Calculated properties

With PBEsol, we obtain for TlTeS (Cmcm) (under an applied pressure of 4.5 GPa) (remark: without LO-TO splitting) a highest Γ-point phonon frequency of 230 cm⁻¹.
Calculations on Li₂HgI₄ (I4̄2m) (under an applied pressure of 0.5 GPa) with HISS yield a calculated minimum direct energy gap of 3.408 eV.
Calculations on NaBSiS₄ (I4̄) with PBEsol (remark: without LO-TO splitting) yield a highest Γ-point phonon frequency of 638 cm⁻¹.
With r2SCAN, we obtain for PdAuAgIn (Pmmm) (on the lattice of PdAuCuIn) a calculated E_gap of 0.00 eV.
With optB88-vdW, we obtain for Sc₄MoWN₈ (F222) a hole eff. mass (directional harmonic avg.) of 0.958 m₀.
Calculations on Ba₂SrSnSe₃S (Pm) with HSE06 yield a calculated minimum direct energy gap of 2.493 eV.
Calculations on Mg₄ZnSe₅ (R3̄m) with HSE06 yield a calculated E_gap of 1.83 eV.
With PET-MAD-S 1.6 (machine-learned potential), we obtain for Al₄AsSb₃ (P4̄m2) a formation enthalpy of -0.33 eV/atom.
With PBEsol, we obtain for Al₃GaSi₂O₁₀ (Pnn2) a shear modulus (VRH average) of 83.86 GPa, a modulus of elasticity (Hill average) of 210.9 GPa, a frequency of the highest optical mode at Γ in the computed cell of 1068 cm⁻¹, an energy of mixing ΔE_mix (reference states: Al₂SiO₅ and Ga₂SiO₅, both in space group Pnnm) of 2.448 meV atom⁻¹, a Poisson's ratio (Hill) of 0.257 and a polycrystalline longitudinal sound velocity of 8.613 km s⁻¹.
Calculations on NaLuRuH₆ (F4̄3m) with mBEEF yield an average volume per atom of 9.0 A^3/atom.
With r2SCAN+D3(BJ), we obtain for LiSeO₃F (C2/m) (at the lattice parameters of LiSO₃F) a frequency of the lowest Γ-point optical mode (negative values denote imaginary frequencies) of 45.86 cm⁻¹.
Calculations on VMo₅ (Cmmm) with HSE03 yield a calculated E_gap of 0.00 eV.
Calculations on KLiCdTe₂ (I4̄m2) with PBEsol (remark: doubtful) yield an average lattice thermal conductivity at room temperature of 0.685 W/mK, an in-plane (⊥ c) lattice thermal conductivity at room temperature of 0.770 W/mK and an average lattice thermal conductivity of the isotopically pure crystal at room temperature of 0.694 W/mK.
With HSE06, we obtain for ZnAl₂B₆ (P6/mmm) a frequency of the lowest Γ-point optical mode (negative values denote imaginary frequencies) of 169.2 cm⁻¹.
With PET-OMAD-S (machine-learned potential), we obtain for Pb₃Zn₂Te₅ (C2/m) a shear modulus (VRH average) of 12.47 GPa, a modulus of elasticity (Hill average) of 33.93 GPa, a Poisson's ratio (Hill) of 0.361, a polycrystalline longitudinal sound velocity of 2.673 km s⁻¹, a transverse sound velocity v_t of the polycrystalline aggregate of 1.248 km s⁻¹ and an elastic Debye temperature θ_D of 136.4 K.
Calculations on fct CoPt with PBEsol (remark: without LO-TO splitting) yield a highest Γ-point phonon frequency of 225 cm⁻¹.